Computed values

Crystal & Symmetry & System & Method & Remark & Result \\
\hline
rhombohedral In$_{5}$Hg$_{4}$Se & R-3m, no. 166 & - & r²SCAN+rVV10 & - & D$_{calc}$ 9.52 g/cc; E$_{hull}$ (compound itself excluded from the hull) 13 meV atom⁻¹; cohesive energy 2.03 eV atom⁻¹; density of states at the Fermi level 0.36 per eV per atom \\
trigonal Hf$_{2}$O & P-31m, no. 162 & - & r²SCAN+rVV10 & - & D$_{calc}$ 13.66 g/cc; E$_{hull}$ (compound itself excluded from the hull) 19 meV atom⁻¹; cohesive energy 7.36 eV atom⁻¹; density of states at the Fermi level 0.23 per eV per atom \\
tetragonal CuPd$_{2}$La & I4/mmm, no. 139 & (101) surface plane & DFT-r2SCAN & perhaps lowered by a distortion & surface energy 0.87 J m-2 \\
orthorhombic IrYbSb & Pnma, no. 62 & - & DFT-r2SCAN & - & D$_{calc}$ 12.82 g/cc; E$_{hull}$ (compound itself excluded from the hull) -18 meV atom⁻¹; cohesive energy 4.77 eV atom⁻¹; density of states at the Fermi level 1.48 per eV per atom \\
trigonal TiZr$_{2}$C$_{3}$ & P-3m1, no. 164 & (10-12) surface plane & DFT-r2SCAN & on (10−12), N next to Zr, H to C & r2SCAN dissociative adsorption energy of NH$_{3}$ (adjacent fragments) -0.52 eV \\
Mn4Co5Ga & P4/mmm & (101) surface & DFT-r2SCAN & - & surface energy 2.17 J m-2 \\
cubic Zn$_{3}$V$_{3}$N & Fd-3m, no. 227 & neutral nitrogen vacancy & DFT-r2SCAN & - & net magnetic moment of the vacancy supercell relative to the pristine supercell 0.04 μ_B \\
rhombohedral Ba$_{6}$ZnHfB$_{6}$O$_{18}$ & R-3, no. 148 & - & DFT-r2SCAN & - & magnetic moment 0.00 Bohr magnetons per atom \\
cubic V$_{2}$Nb & Fd-3m, no. 227 & - & DFT-r2SCAN & - & enthalpy of formation -0.05 eV atom⁻¹ \\
monoclinic BaSiP$_{2}$ & C2/c, no. 15 & - & r²SCAN+rVV10 & - & enthalpy of formation -0.90 eV atom⁻¹ \\
YMoN2 & Pnma & - & DFT-r2SCAN & - & modulus of rigidity 148 GPa; Young's modulus of elasticity 364 GPa \\
monoclinic NbSc$_{5}$N$_{6}$ & C2/m, no. 12 & - & DFT-r2SCAN & - & enthalpy of formation -2.05 eV atom⁻¹ \\